Calculated properties

We ran mBEEF on GePbSi₃ (R3m, rhombohedral) (using the SnGeSi₃ cell parameters) and found that its density of states within about 0.2 eV of the Fermi level is 0.104 states/eV per atom.
We ran vdW-DF2 on AgBaCaCu (Amm2, orthorhombic) and found that its density of states within about 0.2 eV of the Fermi level is 0.664 states/eV per atom and its mean Fermi velocity is 4.090 10⁵ m/s.
When C₅Si₃W₂ (R3m, rhombohedral) is calculated with OFR2, the density of states within about 0.2 eV of the Fermi level is 0.283 states/eV per atom.
We ran WC on C₅MoSi₃Ti (P3m1, trigonal) and found that its density of states within about 0.2 eV of the Fermi level is 0.300 states/eV per atom.
When V5Mo (P-3m1) (-1.2% biaxial strain in the (0001) plane) is calculated with LDA, the density of states within about 0.2 eV of the Fermi level is 1.468 states/eV per atom.
We ran LDA on CGeV₂ (P6₃/mmc, hexagonal) and found that its density of states within about 0.2 eV of the Fermi level is 0.660 states/eV per atom.
We ran r2SCAN on AuIn₄Pd₂ (C2/m, monoclinic) (shear strain of +4.5% between the [010] and [001] directions) and found that its density of states within about 0.2 eV of the Fermi level is 0.385 states/eV per atom, its energy relative to the unstrained cell is 4.486 meV/atom and its shear stress is 1.447 GPa.
When C₃CrMoW (P6̄, hexagonal) is calculated with revTPSS, the density of states within about 0.2 eV of the Fermi level is 0.235 states/eV per atom.
When AgAuIn₄ (P4/mmm, tetragonal) is calculated with OFR2, the density of states within about 0.2 eV of the Fermi level is 0.379 states/eV per atom.
We ran PBEsol+SOC on CuTaAl6 (P4/mmm) (on the lattice of TiTaAl6) and found that its density of states within about 0.2 eV of the Fermi level is 0.514 states/eV per atom.
When Ag₃BMg (P6₃/mmc, hexagonal) (using the MgRh₃B cell parameters) is calculated with PBEsol, the density of states within about 0.2 eV of the Fermi level is 0.197 states/eV per atom.
We ran r2SCAN on Sc₃SeTe₂ (P3̄m1, trigonal) and found that its density of states within about 0.2 eV of the Fermi level is 0.757 states/eV per atom.